First-principles data

We ran SCAN on BaSrTe2 (R3m) and found that its enthalpy of formation is -1.9 eV atom⁻¹.